DFT results

PBEsol+D3 predicts that a neutral Al monovacancy in InGaAlP3 in Cc (cell size N_atoms = 36) (remark: doubtful: the moment doesn't fit the electron count, so bands are partly filled on this k-mesh) has a net magnetic moment of the simulation cell (spin only) of 0.652 μ_B and a max. atomic spin moment ms of 0.277 μ_B. r2SCAN+D3(BJ) gives substitutional Mg on the Ga site (next to 1 In and 3 Se) in InGaSe2 in P-6m2 (1-in-12 replacement) (remark: doubtful: the moment doesn't fit the electron count, so bands are partly filled on this k-mesh) a net magnetic moment of the simulation cell (spin only) of 0.778 μ_B and a max. atomic spin moment ms of 0.098 μ_B. LDA predicts that substitutional Mo on the La site in fergusonite LaNbO4 (1-in-4 replacement) has a net magnetic moment of the simulation cell (spin only) of 3.002 μ_B and a max. atomic spin moment ms of 2.286 μ_B. PBEsol+SOC predicts that substitutional Be on the B site (site 2 of 2) in Ba5B4O10F2 in C2/c (1-in-8 replacement) has a net magnetic moment of the simulation cell (spin only) of 1 μ_B, a max. atomic spin moment ms of 0.414 μ_B and a largest absolute orbital contribution to an atom's magnetic moment of 0.002 μ_B. TM predicts that substitutional Ge on the Ga site (site 1 of 2) in Ga2PbBr6 in R3 (1-in-8 replacement) has a net magnetic moment of the simulation cell (spin only) of 0.998 μ_B and a max. atomic spin moment ms of 0.251 μ_B. LDA predicts that a neutral Cd vacancy (site 1 of 3) in PbCd3S4 in Pm (32-atom cell) has a net magnetic moment of the simulation cell (spin only) of 1.944 μ_B and a max. atomic spin moment ms of 0.602 μ_B. GGA-PBEsol gives substitutional N on the O site (5-fold site) in GdAlO3 in Imma (1-in-24 replacement) a net magnetic moment of the simulation cell (spin only) of 57 μ_B and a max. atomic spin moment ms of 6.912 μ_B. r²SCAN gives Ge substituting for O in rock-salt CaO in Fm-3m (6.25% Ge) a net magnetic moment of the simulation cell (spin only) of 2 μ_B and a max. atomic spin moment ms of 0.849 μ_B. GGA-PBEsol gives a neutral Sc monovacancy in a sheet of ScInS3 (cell size N_atoms = 20) a net magnetic moment of the simulation cell (spin only) of 1 μ_B. B3LYP predicts that substitutional Cl on the Te site (site 3 of 3) in Hg5SSeTe3 in Cm (1-in-9 replacement) (remark: doubtful) has a net magnetic moment of the simulation cell (spin only) of 0.000 μ_B and a max. atomic spin moment ms of 0.000 μ_B. r²SCAN gives a neutral Ti-on-Mg antisite in MgAg2TiSe4 in I-4 (cell size N_atoms = 32) a net magnetic moment of the simulation cell (spin only) of 2 μ_B and a max. atomic spin moment ms of 1.345 μ_B. LDA gives As substituting for Se (site 1 of 3) in ZrSn4S7Se3 in P3m1 (1 in 9) (remark: doubtful) a net magnetic moment of the simulation cell (spin only) of 0.002 μ_B and a max. atomic spin moment ms of 0.001 μ_B.